First-principles data

r2SCAN+DMFT at 600 K with a fixed double counting predicts that tetragonal Tc8Co (#139) (remark: with mostly assumed scattering) has a paramagnetic DMFT electronic thermal conductivity at 600 K of 80.7 W/mK.

r2SCAN+DMFT at 600 K with a fixed double counting predicts that HfCoGe (P-62m) (remark: with mostly assumed scattering) has a paramagnetic DMFT electronic thermal conductivity at 600 K of 11.2 W/mK.

r2SCAN+DMFT at 600 K with a fixed double counting predicts that ThCo3 (R-3m) (remark: with mostly assumed scattering) has a paramagnetic DMFT electronic thermal conductivity at 600 K of 15.4 W/mK.

r2SCAN+DMFT at 600 K with a fixed double counting gives tetragonal LaCoSb2 (#129) (remark: with mostly assumed scattering) a paramagnetic DMFT electronic thermal conductivity at 600 K of 25.3 W/mK.